DFT results

At the rev-vdW-DF2 level, TaNF<sub>2</sub>_ad + H_ad → TaNF_ad + HF_ad on TaN(10-11) (ε phase, N-terminated) (remark: the saddle is only one stage's, and another may be higher; freeing the products takes more than this barrier; DFT didn't follow the whole path; a reactant or product has no intact minimum) shows a Ta-F separation at the saddle point for the dissociating bond of 3.23 Å, a F-H bond length in the transition state (forming bond) of 0.96 Å, an imaginary frequency of the transition state (magnitude, rigid slab) of 69 cm^-1, a net QTAIM charge on the adsorbate in the transition state of -0.37 e and a ΔE<sub>ZPE</sub>‡ for the forward reaction of 0.00 eV.